DFT results

RPBE run on substitutional P on the Sc site at the Al3Sc(111)/Ru(0001) coincidence interface, A = 0.87 nm² per solute, coincidence lattice of 3:13 surface meshes, azimuthal rotation 16.1°, Ru strained by 2.7% and 2.7% (remark: the same calculation in r2SCAN missed its lab check; an idealized interface, with no sites tried inside the Ru; the conductor would break within itself first) finished: Rice-Wang change in the work of separation per solute atom (negative if embrittling) (solute on the Ru fracture surface) = -0.57 eV
r²SCAN run on Cl at the (11-23)[1-100] symmetric tilt grain boundary in hcp Ru, one solute atom per 0.83 nm² (remark: only its sign was checked against measurements; the host has moments that may be an artifact) finished: Rice-Wang change in the work of separation per solute atom (negative if embrittling) (solute at its most stable site on either fracture surface) = -4.47 eV, change in the work of separation per area (solute at its most stable site on either fracture surface) = -0.87 J/m²
r²SCAN run on N at the Σ13 (510)[001] symmetric tilt grain boundary in bcc W, one solute per 0.77 nm² of boundary area (remark: only its sign was checked against measurements) finished: Rice-Wang change in the work of separation per solute atom (negative if embrittling) (solute left where the cleavage finds it) = -1.19 eV, change in the work of separation per area (solute left where the cleavage finds it) = -0.25 J/m²
GGA-PBEsol run on substitutional Sb at a Si site of the coincidence interface joining Si-terminated NiSi2(111) to N-terminated TiN(111), one solute atom per 0.88 nm², with TiN strained -2.8% and -2.8% to fit a 7:12 surface-cell match at 10.9° rotation (remark: the same calculation in r2SCAN missed its lab check; an idealized interface, with no sites tried inside the TiN; the fracture surfaces are metastable; the conductor would break within itself first) finished: Rice-Wang change in the work of separation per solute atom (negative if embrittling) (solute on the TiN fracture surface) = -2.01 eV